{"compound": "Mg3CdTe4", "space_group": "Pm-3m", "method": "TM", "N(E) within ~0.4 eV of EF [states/eV per atom]": 0.198, "energy relative to the composition-weighted average of CdTe and MgTe in their Fm-3m forms [meV per atom]": 6.667}
{"compound": "ZrTa3C4", "space_group": "I4/mmm", "system": "neutral Zr vacancy, 32-atom cell", "method": "MS-PBEl", "N(E) within ~0.4 eV of EF [states/eV per atom]": 0.239}
{"compound": "NSeTi3", "space_group": "Cmcm, #63", "method": "MS-PBEl", "N(E) within ~0.4 eV of EF [states/eV per atom]": 0.589}
{"compound": "NbIrNi4 intermetallic", "space_group": "F-43m, #216", "system": "neutral antisite Nb on the Ir sublattice (Nb_Ir), 24-atom cell", "method": "r²SCAN", "N(E) within ~0.4 eV of EF [states/eV per atom]": 0.997}
{"compound": "RuCo5Cu2", "space_group": "P-6m2", "system": "Ni substituting for Cu, 25% Ni", "method": "HSE", "remark": "doubtful: the cells may be in different spin or electronic states, so their differences needn't come from the stated change", "N(E) within ~0.4 eV of EF [states/eV per atom]": 0.367, "spin polarization near the Fermi level [%]": -29.13, "cell spin magnetic moment [Bohr magnetons]": 22.17, "largest local magnetic moment (spin contribution) [Bohr magnetons]": 2.133}
{"compound": "palladium boride (Pd2B)", "space_group": "Pnnm, #58", "system": "Pd-site Ti (Ti_Pd), 1 in 16", "method": "r²SCAN", "N(E) within ~0.4 eV of EF [states/eV per atom]": 0.308}
{"compound": "HfZrGe2", "space_group": "R-3m", "system": "neutral Hf-on-Zr antisite, 28-atom cell", "method": "GGA-PBEsol", "N(E) within ~0.4 eV of EF [states/eV per atom]": 0.268}
{"compound": "rhombohedral Bi", "space_group": "R-3m", "system": "Ni substituting for Bi, 1 in 32", "method": "r²SCAN", "N(E) within ~0.4 eV of EF [states/eV per atom]": 0.297}
{"compound": "TiAu2 intermetallic", "space_group": "I4/mmm, #139", "system": "Ti-site Sn (Sn_Ti), 20% Sn", "method": "DFT-LDA", "N(E) within ~0.4 eV of EF [states/eV per atom]": 0.769, "cell spin magnetic moment [Bohr magnetons]": 0.000, "largest local magnetic moment (spin contribution) [Bohr magnetons]": 0.000}
{"compound": "Pt2GeBi", "space_group": "Pbcm", "method": "HSE", "N(E) within ~0.4 eV of EF [states/eV per atom]": 0.369}
{"compound": "titanium palladium germanide (TiPdGe)", "space_group": "P31m, #157", "system": "Pd-site Ru (Ru_Pd), 1 in 9", "method": "HSEsol", "remark": "doubtful: the average over energy may be far from the value at the Fermi level itself, and can even change the other way", "N(E) within ~0.4 eV of EF [states/eV per atom]": 0.409}
{"compound": "lanthanum ruthenium rhodium arsenide (LaRuRhAs2)", "space_group": "I-4m2, #119", "system": "neutral missing La atom (V_La), 25-atom cell", "method": "r2SCAN-L", "N(E) within ~0.4 eV of EF [states/eV per atom]": 0.527}